Calculated properties

We ran Boltzmann transport in two models of scattering (r2SCAN's bands fitted to HSE06's, with spin-orbit coupling) on Tl3InTe4 [I-42m] (temperature: 600, bands: hse06, doping: 20) and found that its two-signed Seebeck coefficient at 600 K is -60 μV K⁻¹. When ScAs [P-6m2, #187] is calculated with Boltzmann transport in two models of scattering (r2SCAN's bands fitted to HSE06's, with spin-orbit coupling), the two-signed Seebeck coefficient at 600 K is 60 μV K⁻¹.